Simulation summary

We ran r2SCAN on InRu6Ta5 (space group #10) and found that its resistivity times mean free path along worst axis is 24.2 ×10⁻¹⁶ Ω m².